Calculated properties

[PET-MAD-S 1.6 (machine-learned potential)] tetragonal As2BiCd4K4Sb (space group I4mm, tetragonal): Voigt–Reuss–Hill shear modulus = 14.96 GPa, E_Hill = 37.45 GPa, C11 = 46.47 GPa, C12 = 17.01 GPa, C13 = 15.21 GPa, C33 = 39.46 GPa
[PBEsol] Nb3Ta2Mo4 (space group P-3m1): Voigt–Reuss–Hill shear modulus = 83.82 GPa, E_Hill = 224.4 GPa, C11 = 330.9 GPa, C12 = 179.7 GPa, C13 = 182.6 GPa, C33 = 337.5 GPa
[PBEsol] tetragonal K2Se4SnZn (space group I-42m, tetragonal), on the lattice of Tl2ZnSnSe4: Voigt–Reuss–Hill shear modulus = 15.41 GPa, E_Hill = 38.71 GPa, C11 = 44.99 GPa, C12 = 15.15 GPa, C13 = 11.55 GPa
[MACE-MPA-0 (machine-learned potential)] YSc2GaN4 (space group P1), P1 order with 54% unlike pairs: Voigt–Reuss–Hill shear modulus = 87.69 GPa, E_Hill = 221.6 GPa, maximum zone-centre phonon frequency ω_max of the modelled cell = 626.4 cm^-1, energy relative to the Cm ordering with 54% unlike pairs = 16.78 meV atom⁻¹, Poisson's ratio from the Hill-averaged bulk and shear moduli = 0.263, polycrystalline longitudinal elastic wave velocity vl = 7.179 km s⁻¹
[SevenNet-l3i5 (machine-learned potential)] tetragonal Al4Fe5Mn (space group P4/mmm, tetragonal): Voigt–Reuss–Hill shear modulus = 82.18 GPa, E_Hill = 213.5 GPa, C11 = 236.9 GPa, C12 = 141.2 GPa, C13 = 149.1 GPa, C33 = 238.4 GPa
[PBEsol] RbK2Cu3Sb2 (space group R-3m), on the lattice of RbK2Cu3As2: Voigt–Reuss–Hill shear modulus = 18.26 GPa, E_Hill = 47.73 GPa, C11 = 60.97 GPa, C12 = 31.73 GPa, C13 = 28.44 GPa
[PET-OMat-S (machine-learned potential)] monoclinic Fe2Mn2Ni3Pd (space group C2/m, monoclinic): Voigt–Reuss–Hill shear modulus = 54.07 GPa, E_Hill = 141.3 GPa, Poisson's ratio from the Hill-averaged bulk and shear moduli = 0.307, polycrystalline longitudinal elastic wave velocity vl = 4.798 km s⁻¹, polycrystalline shear wave velocity = 2.531 km s⁻¹, ΘD (elastic) = 364.0 K
[PET-OMat-S (machine-learned potential)] rhombohedral Mo2NbO6Ti (space group R3, rhombohedral) (remark: doubtful: it relaxed to a cell whose proportions differ from the given one's by over 8%): Voigt–Reuss–Hill shear modulus = 35.51 GPa, E_Hill = 100.3 GPa, C11 = 214.6 GPa, C12 = 169.5 GPa, C13 = 185.5 GPa, C33 = 223.6 GPa